Calculated properties

| Formula | Space group | System | Functional | Remark | Result |
|---|---|---|---|---|---|
| hydroxylated w-ZnO(0001) with a bridging OH coverage of 5.6 nm⁻² | - | adsorbed product of the step OH* + N2H4 → NHNH2* + H2O, adsorbed at a surface density of 0.92 × 10¹⁴ per cm² | r²SCAN on r²SCAN+rVV10 geometries | the slab has an unscreened polarization field; the product may have lower forms | vacuum-level shift upon adsorption (vs. the adsorbate-free surface) 0.30 eV |
| Ru(PF3)4* dissociation into Ru(PF3)3* and PF3* on the Al/Ru-terminated RuAl(110) surface | - | - | r²SCAN+rVV10//rev-vdW-DF2 | this method puts whole depositions too far uphill; the slab's lower magnetic state isn't used | surface reaction energy ΔE, each adsorbate in its own cell -0.70 eV |
| wurtzite gallium nitride | P6_3mc, #186 | Ca_Ga–Mn_Ga center, charge +1, spin 1, about Cs symmetry, nucleus: Ga with 4 N at 1.88 to 2.08 Å, 3.31 Å from the atom with the most spin, mean of 2 alike | r²SCAN on HSE06 geometries | the isotropic part lacks core polarization; in a test radical the isotropic part was over 25% off the all-electron value | A_iso(⁶⁹Ga) 24.8 MHz; dipolar hyperfine coupling T(⁶⁹Ga) (A∥ = A_iso + 2T) 1.58 MHz |
| an NbOI2-type monolayer of TiOBr2 | - | relaxed from a polar start | PBEsol | not checked against measurements | repeat distance along the metal-oxygen chains 3.748 angstrom; lattice constant along the halogen-bridged axis 7.225 angstrom; out-of-plane distance Δz between the two surface atomic planes 3.62 angstrom; metal–metal dimerization (long minus short M–M distance across the halogen bridges) 0.000 angstrom; 2D electric polarization in the plane of the sheet 193 pC/m; mean effective charge of a metal cation over its polar off-centre shift 9.4 e |
| molybdenum monocarbide (MoC) | P-6m2, #187 | Fe diffusion by exchange with a vacancy, on the Mo sublattice, in a pair with one Mo vacancy | PBEsol on r²SCAN geometries | - | local magnetic moment on Fe in the transition state 0 μ_B |
| V_O–F complex near the a-SiO2/1L-MoS2 interface | - | distance from interface 1 into the amorphous SiO2: 1.8 Å | HSE06+D3(BJ) | one site in one model; includes a wider rearrangement of the stack; not checked against measurements | passivation reaction energy (negative = exothermic) with F2 molecules as the reservoir, E_F at mid-gap of monolayer MoS2 -4.66 eV; passivation reaction energy (negative if exothermic) from HF, releasing 1/2 H2 (Fermi level at mid-gap of monolayer MoS2) -1.76 eV |
| cubic scandium oxide | - | point defect Al_Sc, scandium site having 6 oxygen neighbours, mean distance 2.12 Å, excess of spin-up over spin-down worth 1 μB at charge +1 and 0 μB at charge 0, charge 0 relaxed to a metastable form | HSE06 + one-dimensional multiphonon theory | from an extrapolated curve; such values missed their lab check badly, and real capture can be far faster | hole capture cross-section σ_p at 300 K via direct multiphonon emission, defect charge q = 0 before capture 2e-15 cm²; hole capture cross-section σ_p at 150 K via direct multiphonon emission, defect charge q = 0 before capture 1.7e-15 cm²; direct multiphonon hole capture coefficient at 300 K for the defect in charge state 0 8.7e-09 cm³/s; E_a(σ_p) near 300 K, q = 0 before capture 0.01 eV |
| a-SiO2, 1.4 free OH per square nanometre | - | reaction Si(acac)4* + 4 H* (on O) → Si vacancy holding 4 H + Si(acac)4(g) at a top Si atom (originally bonded to 4 O), 1.45 nm² supercell | r²SCAN+rVV10 | not checked against measurements; a state may be metastable; another Si also takes a fifth neighbour, which the equation doesn't show; one patch of a glass that a learned potential made; the site is in a strained three-membered ring; the surface is metastable, as it has a lower form | energy required for desorption of the etch product 2.72 eV |
| hydroxylated monoclinic ZrO2(-111) surface (4.5 bridging OH/nm²) | - | Si atom (bonded to 4 H, and to 2 O of the surface) of intact adsorbed SiH4, adsorbed at a surface density of 0.75 × 10¹⁴ per cm² | r²SCAN ΔSCF on r²SCAN+rVV10 geometries | not checked against measurements; a bond of the surface opens | Si 2p3/2 XPS peak shift in binding energy, referenced to Si with 4 bonded H neighbours in SiH4 vapour -1.88 eV; initial-state part of BE(Si 2p3/2) − BE(2p3/2 of Si bonded to 4 H in SiH4 gas) 0.14 eV; Si 2p3/2 final-state shift (screening part only) vs. Si bonded to 4 H in SiH4(g) -2.02 eV |
| Zr substituted at the Ti position in non-crystalline Ti38B25N37 | - | avg. over sites | PBEsol on r²SCAN geometries | not checked against measurements; a learned potential made the glass | substitutional formation energy referenced to bulk Zr and bulk Ti 0.35 eV |
| the reaction chd* → cyclo[CH2CHCHCHCHCH]* + H* on Ir(111) precovered with 1.9 hfac per nm² | - | 1.61 nm² cell, chd: 1,3-cyclohexadiene, hfac: hexafluoroacetylacetonate | harmonic transition-state theory on r²SCAN+rVV10//rev-vdW-DF2 | the same calculation in rev-vdW-DF2 missed its lab check on clean surfaces' barriers; may be too fast, as any rise to the separated fragments isn't counted | lg(k_fwd/s⁻¹) at 200 °C 9.5; lg(k_fwd/s⁻¹) at 300 °C 10.1; lg(k_fwd/s⁻¹) at 400 °C 10.5 |
| pristine (-111) facet of m-HfO2 | - | O atom (in C3H7O; bonded to C, and to Hf of the surface) of the adsorbed product of the step Ti(OiPr)4 → Ti(OiPr)3* + OiPr*, adsorbed at a surface density of 0.76 × 10¹⁴ per cm² | r²SCAN ΔSCF on r²SCAN+rVV10 geometries | not checked against measurements; the product may have lower forms | O 1s binding energy shift referenced to the O bonded to C and Ti in gas-phase TTIP -0.96 eV; initial-state part of the O 1s shift (relative to O bonded to C and Ti in gaseous Ti(OiPr)4) -0.07 eV; final-state (screening) part of the O 1s shift (relative to O bonded to C and Ti in gaseous Ti(OiPr)4) -0.89 eV |
| gaseous MoO2Br2 | - | name: dibromodioxomolybdenum | binary-encounter-Bethe (BEB) theory on G0W0 levels//ωB97X-D3(BJ) | not checked against measurements | k_iz (Maxwellian, T_e = 2 eV) 2.6e-16 m³/s; k_iz (Maxwellian, T_e = 3 eV) 2.6e-15 m³/s; k_iz (Maxwellian, T_e = 5 eV) 1.9e-14 m³/s; k_iz (Maxwellian, T_e = 10 eV) 1e-13 m³/s |
| Si-Cl cleavage reaction between the HF2⁻ anion and halogen-etched silicon in aqueous media (cluster model: SiH(SiH3)2-Cl) | - | 3 additional explicit H₂O, etchant at 1 mol L⁻¹, associative reaction path | B3LYP-D4/C-PCM | this method missed its lab check; rough, as its top isn't a saddle | Gibbs free energy increase at 25 °C between the two points that define the ωB97M-V barrier 35.8 kJ mol⁻¹ |
| Ni48Al12N40 in the amorphous state | - | melt-quench structure, spins initialised parallel, frozen ions | LDA + Kubo-Greenwood on PBEsol geometries | the same calculation in PBEsol missed its lab check on glasses; the true value may be far higher, owing to localization; some light atoms bonded to each other; partly a metal with trapped N2 molecules; its elements have begun to separate, so it may depend on the cell's size; not fully relaxed; a learned potential made the glass | spin-channel residual resistivity, parallel to the starting moments 630 μΩ·cm; single-channel residual resistivity for spin opposite to the starting moments 630 μΩ·cm |
| amorphous indium gallium zinc oxide with an atomic ratio of In:Ga:Zn = 2:1:1 | - | O atom (neighbours Ga at 1.97 Å (which has 4 O), Ga at 1.99 Å (4 O), Zn at 2.11 Å (4 O), In at 2.30 Å (6 O); 2.21 Å from the defect) at an O vacancy (charge +2; the missing O was bonded to 1 In, 1 Ga and 1 Zn; nearest metals Ga at 2.1 Å, Zn at 2.1 Å, In at 2.3 Å, In at 3.7 Å and In at 3.8 Å), broadened by 1 eV, energy scale aligned to the experimental peak of ZnO | r²SCAN with half a core hole | not checked against measurements; a learned potential made the glass | O K-edge absorption cross section at the 1st of 3 peaks 1.68 Mb; O K-edge XAS intensity at the top of peak 2 of 3 (as a cross section) 0.74 Mb; σ_peak (O K-edge XAS, peak 3 of 3) 0.61 Mb |
| AlI2–I bond-breaking step AlI3* → AlI2* + I* on Al-terminated Al3Ti(110) with 3.6 CH3CH(CH3)O nm⁻² preadsorbed | - | supercell area of 1.4 nm² | RPBE//rev-vdW-DF2 | the saddle has no imaginary mode on a rigid slab; the layer rearranges into a higher form than its reference, and a lower one may exist; the top lies below the separated reactants or products | change in transition-state energy from the clean surface, with both energies relative to the gas 3.01 eV |
| InP | F-43m | S on P's site at the P core of the 30° Shockley partial, Burgers vector 1/6⟨112⟩, line along ⟨110⟩, glide plane (111), core structure: glide set, with its core atoms paired along the line, one defect per 16.7 Å of line | HSE06 on r²SCAN geometries | the same calculation in r2SCAN missed its lab check in Si; includes the potential of a charged line, which depends on the cell | defect–dislocation binding energy for q = +1, positive for attraction 0.03 eV |
| bare W(110) | - | Cl atom (bonded to 3 W of the surface; one of 2 alike) of the adsorbed product of the step TiCl3* → TiCl2* + Cl* (earlier: TiCl4 dissociates at its bond to Cl), coverage 0.88 per nm² | RPBE ΔSCF on r²SCAN+rVV10 geometries | not checked against measurements; the product may have lower forms | Cl 2p3/2 binding energy shift relative to Cl bonded to Ti in gas-phase TiCl4 (work function of the adsorbate-free surface added) -1.69 eV |
| bilayer of GaSe-type Ga2SeTe (Te-Ga-Ga-Se from the bottom) on SnSe2 midway between AbC AbbA and AbC BccB stacking | - | anion positions in capital letters, lowest plane first, strained to remove the lattice mismatch | HSE06-D3(BJ) on r²SCAN+rVV10 geometries | not checked against measurements | potential step (top vacuum minus bottom vacuum) -225.9 mV |
| beta-silicon nitride | P6_3/m, #176 | point defect Se_N, N 2c site on the threefold axis, charge state -1, free-carrier scattering neglected, defect concentration 1 × 10²⁰ cm⁻³, 300 K, RTA | r²SCAN + T-matrix and Boltzmann transport | this method missed its lab check on dopants that give free carriers; the defect's scattering is probably a little low; may not be converged in the phonon mesh; this method makes the pure crystal's conductivity far too high | 50% accumulation frequency of the lattice thermal conductivity 2.6 THz; phonon mean free path ℓ at which the normalised accumulated κ is 50% 470 nm |
| Ti2CN | I4_1/amd, #141 | Y diffusion by exchange with a vacancy, ordered alloy, substitutional on the Ti site, paired with a Ti vacancy | r2SCAN | - | QTAIM (Bader) net atomic charge of Y at the saddle point 1.80 e; local magnetic moment on Y in the transition state 0 μ_B; transition-state relaxation volume 15.1 Å^3; nearest yttrium-nitrogen distance at the transition state 2.21 angstrom; nearest yttrium-carbon distance at the transition state 2.29 angstrom |
| CH3CH(CH3)NCHCH* dissociation to CH3CH(CH2)NCHCH* and H* on NiSi(010) with mixed Ni/Si termination (indexed with b < a < c) | - | - | optB88-vdW//rev-vdW-DF2 | the same calculation in rev-vdW-DF2 missed its lab check | E_TS − E_IS, with the adsorbed reactant as initial state 1.09 eV |
| reaction 5 Ti(CH3)2Cp2(g) + 3/2 Si3H8(g) → Ti5Si3(s) + 10 CpH(g) + 5 C2H4(g) + 3 H2(g) + 3/2 SiH4(g) | - | - | rev-vdW-DF2 | this method missed its lab check, putting depositions too far uphill | ΔE_elec of reaction 7.45 eV; reaction Gibbs energy at 200 °C with all gaseous species at partial pressures of 1 bar -2.04 eV; reaction Gibbs energy at 300 °C with all gaseous species at partial pressures of 1 bar -3.87 eV; reaction Gibbs energy at 400 °C with all gaseous species at partial pressures of 1 bar -5.64 eV |
| zinc-blende GaAs | F-43m | interstitial P, charge +1 | HSE06 (partly with r²SCAN force constants) + T-matrix | not checked against measurements; the defect's scattering is probably a little low; a charged defect's resonance can depend on the cell's size; from a small supercell, whose images affect the defect strongly | frequency of the lowest phonon-scattering resonance, sharp or broad, determined from scattering phase shifts 1.4 THz |
| clean Au(100) surface after uptake of 3.0 Cl atoms/nm² | - | reaction HCl(g) → Cl(surface) + 1/2 H2(g), 1.34 nm² supercell | RPBE//r²SCAN+rVV10 | r2SCAN+rVV10 missed its lab check | coverage-averaged reaction energy, 0 → this coverage 0.06 eV |
| wurtzite aluminum nitride | P6_3mc, #186 | Ca_Al–Hf_Al center, lowest-energy configuration for each charge state | HSE06 | not checked against measurements | change in defect formation energy at -1.5% volumetric strain under hydrostatic deformation, charge state 0 401 meV; change in defect formation energy at +1.5% volumetric strain under hydrostatic deformation, charge state 0 -391 meV; strain-induced shift in formation energy under -2% in-plane biaxial strain on (001), charge state q = 0 981 meV; strain-induced shift in formation energy under +2% in-plane biaxial strain on (001), charge state q = 0 -1009 meV; formation energy at -1% strain under [100] uniaxial stress relative to the unstrained crystal, charge state 0, energetically most favourable orientation 173 meV; formation energy at +1% strain under [100] uniaxial stress relative to the unstrained crystal, charge state 0, energetically most favourable orientation -183 meV |
| unsupported (101) thin film of I41/amd anatase TiO2 with a thickness of 6 metal-atom layers | - | 2×1 cell, bare, 1 Ba on Ti sites and 1 O vacancy per 39 Å² cell, dopants in the outermost cation layer | r²SCAN+rVV10 | not checked against measurements | mean doping-induced bond-vector change in cation layer 1 from the dopant-side face 0.89 angstrom; mean doping-induced bond-vector change in cation layer 2 from the dopant-side face 0.12 angstrom; mean doping-induced bond-vector change in cation layer 3 from the dopant-side face 0.05 angstrom; mean doping-induced bond-vector change in cation layer 4 from the dopant-side face 0.02 angstrom; mean doping-induced bond-vector change in cation layer 5 from the dopant-side face 0.01 angstrom; mean doping-induced bond-vector change in cation layer 6 from the dopant-side face 0.01 angstrom |
| amorphous oxide of Ga and Zn in the atomic ratio 1:1 | - | Ga atom (with a share of the trapped electrons; neighbours O at 1.87, 1.90 and 1.99 Å; nearest metal Ga at 2.46 Å; 4.18 Å from the defect) at interstitial H (charge -1; as a hydroxyl; nearest metals Zn at 2.4 Å, Zn at 2.5 Å, Ga at 2.6 Å, Ga at 2.8 Å and Zn at 3.0 Å) | r2SCAN | a learned potential made the glass; metals trap two of the electrons; includes a lasting rearrangement of the glass | Δn_s in the atomic sphere relative to the same atom without the defect 0.09 |
| Ti(0001) with 3.4 F/nm² on the terrace | - | etch step *TiF + *F → TiF2(g) (the Ti is an adatom, and takes F from the terrace), 1.19 nm² supercell | r²SCAN+rVV10 | r2SCAN+rVV10's magnetism here may be an artefact; the open-shell product is less sure | ZPVE correction to the reaction energy to the isolated products -0.05 eV |
| formation of the Ta(SiH3)F3⁺/F⁻ ion pair in electron collisions with free Ta(SiH3)F4 molecules | - | - | CCSD(T)//ωB97X-D3(BJ) | not checked against measurements | thermochemical threshold at 0 K 9.90 eV |
| gas-phase dissociation In(NHMe)3 → In(NHMe)2 + NHMe | - | - | CCSD(T)//ωB97X-D3(BJ) | not checked against measurements | bond cleavage energy at 0 K 2.74 eV |